{"formula": "Si(100)-(2×1), with one H on each dimer atom", "case": "etch step (*O)(*Si)(*SiH)SiF + HF(g) + H2O(g) → (*O)(*SiH)SiF2 + *SiH + H2O(g) (HF breaking the Si-Si back bond, with H2O as the proton's relay; O inserted in one of its back bonds), 1.18 nm² cell", "xc": "r²SCAN+rVV10", "length of the new silicon–fluorine bond in the reaction product [angstrom]": 1.59, "length of the new silicon–hydrogen bond in the reaction product [angstrom]": 1.47}
{"formula": "α-cristobalite SiO₂(101) with 2.4 -OSi(CH3)3 nm⁻² and 2.4 OH nm⁻²", "case": "etch step (*O)Si(CH3)3 + HF(g) + HF(g) → (*O)SiF(CH3)2 + CH4(g) + HF(g) (HF replacing CH3, with a second HF as the proton's relay), A = 1.63 nm² per surface cell", "xc": "r²SCAN+rVV10", "r(Si–F) for the newly formed bond, product [angstrom]": 1.62}